Within rev-vdW-DF2, the D019 WIr<sub>3</sub>(0001) surface (d<sub>slab</sub> = 11.0 Å) is found to have an electronic DOS in a window of about ±0.2 eV centered on the Fermi energy of 0.672 states/eV per atom.
Within r2SCAN, a (100)-oriented surface of HfCoNiSi<sub>2</sub> (hafnium cobalt nickel silicide) in P4/nmm (d<sub>slab</sub> = 5.5 Å) is found to have an electronic DOS in a window of about ±0.2 eV centered on the Fermi energy of 0.884 states/eV per atom.